First-principles data

## CaTlCs2Cl5 (P4/mmm)
r2SCAN+rVV10 results
avg. Bader charge (Cs): 0.87 e
avg. Bader charge (Tl): 0.77 e
avg. Bader charge (Ca): 1.57 e
avg. Bader charge (Cl): -0.82 e

## C17H20N2 (P21)
r2SCAN+rVV10 shifted to the HSE06 gap results
direct-transition absorption onset at α = 1 × 10⁴ cm⁻¹: 3.53 eV
calculated optical absorption onset relative to Eg: 0.04 eV
direct-transition absorption onset at α = 10 × 10⁴ cm⁻¹: 3.53 eV
direct absorption coefficient at 589 nm: 0.00 per μm
ideal solar cell efficiency η (thickness L = 0.5 μm, direct absorption): 1.1 %

## alpha-titanium silicocarbide
DFT-r2SCAN results
partial DOS of Ti 3d states at EF per eV and Ti atom: 0.59
partial DOS of Si 3p states at EF per eV and Si atom: 0.14
partial DOS of C 2p states at EF per eV and C atom: 0.049

## americium oxybromide (AmOBr) (P4/nmm)
DFT-r2SCAN results
K/G: 1.33
longitudinal sound velocity: 2.64 km s⁻¹
speed of sound (transverse waves): 1.62 km s⁻¹
average sound velocity: 1.79 km s⁻¹
Debye temperature TD: 190 K
minimal lattice thermal conductivity (k_min): 0.42 W/(m K)

## Ru (R-3m)
DFT-r2SCAN results
reflectance at 450 nm: 75 %
reflectance at 550 nm: 74 %
reflectance at 633 nm: 72 %
reflectance at 650 nm: 72 %

## Ca2BN2H (Pnma)
DFT-r2SCAN results
elastic constant C11: 106 GPa
elastic constant C12: 44.1 GPa
elastic constant C13: 66.9 GPa
elastic constant C22: 133 GPa
elastic constant C23: 34.2 GPa
elastic constant C33: 120 GPa

## Hg3S2F2 (I213)
DFT-r2SCAN results
energy offset between the first and second valence bands: 0.03 eV

## TaBa3RbO6 (R-3c)
DFT-r2SCAN results
hull distance: 0.0 meV atom⁻¹
E_coh: 5.79 eV per atom
ρ_calc: 6.53 g cm⁻³
DFT+SOC formation energy: -2.891 eV per atom

## RbSnCl2F (P21/m)
r2SCAN+rVV10 shifted to the HSE06 gap results
direct-transition absorption onset at α = 1 × 10⁴ cm⁻¹: 4.26 eV
calculated optical absorption onset relative to Eg: 0.31 eV
direct-transition absorption onset at α = 10 × 10⁴ cm⁻¹: 4.69 eV
direct absorption coefficient at 589 nm: 0.00 per μm
ideal solar cell efficiency η (thickness L = 0.5 μm, direct absorption): 0.0 %

## IrCdF6 (R-3)
DFT-r2SCAN results
first-neighbor distance r(Ir–F): 1.94 Å
first-neighbor distance r(Cd–F): 2.23 Å

## La2PtGa7 (P-4m2)
DFT-r2SCAN results
formation enthalpy: -0.71 eV per atom

## PaTl3Ge2Te6 (C2/m)
r2SCAN+rVV10 results
effective mass of electrons: 12.00 m_0

## In5ZnCa6 (Cmmm)
DFT-r2SCAN results
average Bader volume per Ca atom: 15.6 Å^3
average Bader volume per Zn atom: 33.8 Å^3
average Bader volume per In atom: 41.1 Å^3

## ZnSbF5 (C2/c)
DFT-r2SCAN results
effective mass of electrons: 5.10 m_0

## VCoNi2 (Amm2)
DFT-r2SCAN results
average Bader volume per V atom: 9.1 Å^3
average Bader volume per Co atom: 11.4 Å^3
average Bader volume per Ni atom: 11.5 Å^3

## Bi2Rb3Br9 (P21/c)
r2SCAN+rVV10 results
first-neighbor distance r(Bi–Br): 2.74 Å
first-neighbor distance r(Rb–Br): 3.42 Å

## Ga2Ba2Ge2P (C2/m)
DFT-r2SCAN results
ρλ product along the least favorable axis: 142 ×10⁻¹⁶ Ω m²

## CsLiHgSe2 (I-4m2)
r2SCAN+rVV10 results
energy offset between the first and second valence bands: 0.00 eV

## KSrCrO4 (Pnma)
r2SCAN+U results
avg. Bader charge (K): 0.85 e
avg. Bader charge (Sr): 1.66 e
avg. Bader charge (Cr): 2.05 e
avg. Bader charge (O): -1.14 e

## Zn9AgRh2 (P4/mmm)
DFT-r2SCAN results
interband ε2 at 3 eV: 11
interband ε2 at 5 eV: 6.9

## Na3K2RbBr6 (C2/m)
DFT-HSE06 results
calculated band gap: 5.47 eV

## AgPtPd (P3m1)
DFT-r2SCAN results
bulk elastic modulus: 182 GPa

## Ni2EuSiP (I4mm), recoil-free γ-ray resonance absorption by europium-151
DFT-r2SCAN results
Eu Mössbauer isomer shift with respect to EuF3: -5.9 mm/s
quadrupolar coupling constant at the Eu nucleus: -2.31 mm/s
Vzz(Eu): -1.84 ×10²¹ V/m²
(Vxx − Vyy)/Vzz at the Eu site: 0.17

## WMnNi6 (P4/mmm)
DFT-r2SCAN results
modulus of rigidity: 108 GPa
Young's modulus: 279 GPa
Poisson ratio (ν): 0.29
ρ_calc: 10.7 g cm⁻³
bulk modulus: 220 GPa
universal anisotropy index A^U: 0.59